{"formula": "CuCa2Ge2", "sg": "C2/m, no. 12", "xc": "DFT-r2SCAN", "density ρ [g/cm³]": 4.53, "energy relative to competing phases [meV atom⁻¹]": 6, "crystal binding energy relative to isolated atoms [eV per atom]": 3.77, "electronic density of states at the Fermi level N(E_F) [per eV per atom]": 0.31}
{"formula": "MnCeSr2O6", "sg": "P2_1/c, no. 14", "xc": "PBEsol+U", "orientation-averaged dn/dp [10⁻³ per GPa]": -3.80, "max. stress optical coefficient (SOC) [per TPa]": 17.54, "maximum acousto-optical figure of merit n⁶p²/(ρv³) for longitudinal sound waves [10⁻¹⁵ s³/kg]": 6.09, "highest value of the Brillouin figure n⁷p²/(ρv) [10⁻⁹ m² s/kg]": 114}
{"formula": "Ba4IrO6", "sg": "R-3c", "case": "(01-12) surface", "xc": "r2SCAN+rVV10", "surface energy σ [J m-2]": 1.06}
{"formula": "Zn2GaBi5", "sg": "Cm", "case": "(20-1) surface", "xc": "r2SCAN+rVV10", "surface energy σ [J m-2]": 0.41}
{"formula": "PbTeSe3", "sg": "Pnma", "xc": "HSE06 with spin-orbit coupling", "difference between the direct and fundamental band gaps (HSE06+SOC) [eV]": 0.09, "E_g(HSE06) − E_g(HSE06+SOC) [eV]": 0.18}
{"formula": "SnMgF4", "sg": "C2, no. 5", "xc": "r2SCAN+rVV10", "calculated VBM–CBM gap [eV]": 3.80}
{"formula": "ordered Hg0.5Zn0.5Te", "sg": "P-4m2, no. 115", "xc": "r2SCAN+rVV10", "mean linear thermal expansion coefficient at room temperature within the full quasi-harmonic approximation (r2SCAN) [ppm/K]": 7.5, "proportion of the positive part of the thermal expansion coefficient α at room temperature cancelled by phonons with Grüneisen parameter γ < 0, from the r2SCAN functional [%]": 28}
{"formula": "GaAu5Mg (001) surface", "sg": "P4/mmm, no. 123", "xc": "DFT-r2SCAN", "surface energy σ [J m-2]": 0.84}
{"formula": "La5Ru3Ga2", "sg": "I213", "xc": "DFT-r2SCAN", "bulk modulus B_0 [GPa]": 75}
{"formula": "YNi3Ge2", "sg": "C2/m", "xc": "DFT-r2SCAN", "remark": "the magnetic order is undecided", "net magnetization [Bohr magnetons per atom]": 0.06}
{"formula": "ferroelectric LiNbO3", "sg": "R3c", "case": "neutral O vacancy", "xc": "DFT-r2SCAN", "net moment change per monovacancy (ΔM_vac) [μ_B]": 0.00}
{"formula": "Y8Sc23CrO48", "sg": "P2", "xc": "DFT-r2SCAN", "elastic shear modulus [GPa]": 79, "Young modulus [GPa]": 207}
{"formula": "B2 ScIr", "sg": "Pm-3m", "case": "(110) surface", "xc": "DFT-r2SCAN", "remark": "on (110), O next to Sc, H to Ir and Sc", "dissociation barrier of adsorbed H2O (r2SCAN) [eV]": 0.22, "H2O dissociation TS energy (r2SCAN) [eV]": -0.659}
{"formula": "PZT 40/60", "sg": "Pmm2, no. 25", "xc": "DD-RSH-CAM with spin-orbit coupling", "offset of the lowest direct gap above the band gap calculated with DD-RSH-CAM [eV]": 0.53}
{"formula": "Sn4TiCa7Se16", "sg": "C2/m, no. 12", "xc": "HSEsol", "calculated VBM–CBM gap [eV]": 0.00}
{"formula": "zinc silicate-III", "xc": "DD-r2SCANH with spin-orbit coupling", "excess of the smallest direct bandgap over the fundamental bandgap at the DD-r2SCANH level [eV]": 0.00}
{"formula": "Ga2TcHf2 (310) surface", "sg": "P4/mbm, no. 127", "xc": "DFT-r2SCAN", "work function [eV]": 4.50}
{"formula": "BaGa2Se2S2", "sg": "Cccm", "xc": "DFT-HSE06", "calculated direct gap E_g^dir [eV]": 3.55}
{"formula": "Sr3Ga2O6", "sg": "I4/mmm", "case": "ion: O, by: vacancy, directions: 1", "xc": "a search for hops corrected in HSE06 (with a learned potential, which alone relaxed some or all structures)", "remark": "here with no correction for the supercell's size", "O vacancy migration barrier along the lowest-energy path (HSE06) [eV]": 0.14}
{"formula": "BaCrN2", "sg": "Cmce", "case": "(010) surface", "xc": "DFT-r2SCAN", "surface energy σ [J m-2]": 0.50}
{"formula": "ScAlB2O6", "sg": "R-3, no. 148", "xc": "DFT-HSE06", "formation enthalpy [eV per atom]": -3.00}
{"formula": "TmNiSb", "sg": "F-43m", "case": "(210) surface, no spin", "xc": "DFT-r2SCAN", "surface energy σ [J m-2]": 1.52}
{"formula": "Ba7CaW16O72Te8", "sg": "Cm, no. 8", "xc": "DFT-HSE06", "calculated VBM–CBM gap [eV]": 4.22}
{"formula": "W7Ti", "sg": "P4/mmm, no. 123", "xc": "DFT-r2SCAN", "net magnetization [Bohr magnetons per atom]": 0.00}